First-principles data

[an optimally tuned hybrid (PBE-based, with a spin-orbit correction)] BiAsO4 (P21/c): calculated optimally tuned hybrid-functional separation between the lowest direct gap and the fundamental gap = 0.11 eV
[an optimally tuned hybrid (PBE-based, with a spin-orbit correction)] defect chalcopyrite zinc indium telluride: calculated optimally tuned hybrid-functional separation between the lowest direct gap and the fundamental gap = 0.00 eV
[an optimally tuned hybrid (PBE-based, with a spin-orbit correction)] AgAsO3 (No. 15): calculated optimally tuned hybrid-functional separation between the lowest direct gap and the fundamental gap = 0.23 eV
[an optimally tuned hybrid (PBE-based, with a spin-orbit correction)] stannite ZnCu2SiTe4: calculated optimally tuned hybrid-functional separation between the lowest direct gap and the fundamental gap = 0.13 eV
[an optimally tuned hybrid (PBE-based, with a spin-orbit correction)] CuLi3O2 (No. 72): calculated optimally tuned hybrid-functional separation between the lowest direct gap and the fundamental gap = 0.00 eV
[an optimally tuned hybrid (PBE-based, with a spin-orbit correction)] ScYSi2O7 (No. 5): calculated optimally tuned hybrid-functional separation between the lowest direct gap and the fundamental gap = 0.00 eV
[an optimally tuned hybrid (PBE-based, with a spin-orbit correction)] CBTSe (No. 40): calculated optimally tuned hybrid-functional separation between the lowest direct gap and the fundamental gap = 0.00 eV
[an optimally tuned hybrid (PBE-based)] Li2NaPS4 (No. 121): calculated optimally tuned hybrid-functional separation between the lowest direct gap and the fundamental gap = 0.00 eV, short-range HFX fraction αSR (tuned) = 35.1 %, spatial spread of the Wannier orbital on which the hybrid functional is tuned = 3.27 Å²